Calculated properties

At the PET-OMat-S (machine-learned potential) level, Pt₃Ge [#12] shows an atomic volume of 16 Å³ per atom. At the PET-OMat-S (machine-learned potential) level, WMo₂Ru₃ [#187] shows an atomic volume of 15 Å³ per atom. According to r2SCAN, Na4Y2ScInSe8 [C2/m] has an atomic volume of 25 Å³ per atom. According to PBEsol, Nb₃B₂ [#127] has an atomic volume of 12 Å³ per atom. According to MACE-MPA-0 (machine-learned potential), Sr₄BiSbO [#63] has an atomic volume of 32 Å³ per atom. At the HSE06 level, Nb₂VC₂ [#127] shows an atomic volume of 11 Å³ per atom. According to r2SCAN, Ga8P2As4BiSb [I-42m] has an atomic volume of 24 Å³ per atom. At the r2SCAN level, TiBi₂ [#140] shows an atomic volume of 24 Å³ per atom. At the PBEsol level, Sr₆TiO₈ [#225] shows an atomic volume of 17 Å³ per atom. At the MACE-MPA-0+D3(BJ) (machine-learned potential) level, SrLaAsS [#160] shows an atomic volume of 28 Å³ per atom. According to MACE-MPA-0 (machine-learned potential), Pt₄NiAg [#123] has an atomic volume of 15 Å³ per atom. According to AM05, Ba₄Pd₄LiAg₃Zn₄ [#160] has an atomic volume of 24 Å³ per atom. At the PBEsol level, CsKRb2Ca4As4 [I4mm] shows an atomic volume of 34 Å³ per atom. According to PET-OMat-S (machine-learned potential), Sc4Ni3PtSe14 [R-3m] has an atomic volume of 21 Å³ per atom. At the mBEEF level, CdHg₃Se₃S [#160] shows an atomic volume of 29 Å³ per atom. At the HSE06 level, Mo2As3 [C2/m] shows an atomic volume of 17 Å³ per atom. According to PBEsol+D3(BJ), AlGaTeSe₄ [#82] has an atomic volume of 24 Å³ per atom. At the PBEsol level, Na₄NiPdCr₂F₁₄ [#12] shows an atomic volume of 13 Å³ per atom. At the r2SCAN level, GaAlAsSb [#25] shows an atomic volume of 26 Å³ per atom. At the SCAN+rVV10 level, W₂O₃I₄ [#12] shows an atomic volume of 26 Å³ per atom. According to PBEsol, LaScPd5PtSi [Cm] has an atomic volume of 17 Å³ per atom. At the SevenNet-0 (machine-learned potential) level, In₄Bi₃SbO₈ [#166] shows an atomic volume of 17 Å³ per atom. At the PET-OMAD-S (machine-learned potential) level, Zr₂AuHg [#69] shows an atomic volume of 20 Å³ per atom. At the PBEsol level, NbVCu₄ [#12] (remark: doubtful: it relaxed to a cell whose proportions differ from the given one's by over 8%) shows an atomic volume of 13 Å³ per atom. According to MACE-MPA-0 (machine-learned potential), NiAgCu₂ [#160] has an atomic volume of 13 Å³ per atom. At the SevenNet-l3i5 (machine-learned potential) level, Ta₆FeAlGa [#174] shows an atomic volume of 17 Å³ per atom. At the PET-MAD-S 1.6+D3(BJ) (machine-learned potential) level, HfTiSnS₆ [#8] shows an atomic volume of 22 Å³ per atom. At the PBEsol level, CdLaPd [P-62m] shows an atomic volume of 23 Å³ per atom. According to r2SCAN, Ru₃PtZn [#15] has an atomic volume of 14 Å³ per atom. According to PBEsol, ordered Ge₁.₅Sn₁.₅Pb [#5] has an atomic volume of 31 Å³ per atom. According to r²SCAN+SOC, ordered Zr₀.₈Ti₀.₂C [#139] has an atomic volume of 13 Å³ per atom. At the r²SCAN+rVV10 level, Cs₂SrMnBr₆ [#164] shows an atomic volume of 36 Å³ per atom.